Calculated properties

## RhIr₅ [Cmmm]
r2SCAN meta-GGA results
ρλ product along the least favorable axis: 4.94 ×10⁻¹⁶ Ω m²

## RbHg₂ [Imma]
r2SCAN meta-GGA results
ρλ product along the least favorable axis: 28.0 ×10⁻¹⁶ Ω m²